First-principles data

[PBE0-D3(BJ) on r2SCAN+rVV10 geometries] HfSiO4 glass, reaction Si-O + H2O → Si-OH + H-O of one molecule with one Si-O bond, at one 1.65 Å bond picked for a low transition state, with the attacked Si bonded to 4 O, and the leaving O to 1 Si and 2 Hf at angles of 102° and 127° to the bond (remark: a learned potential made the glass; the highest of 2 saddles; the attacked bond doesn't fully break; a higher saddle may lie on the way): calculated HOMO–LUMO gap of the transition-state cell at Γ = 6.90 eV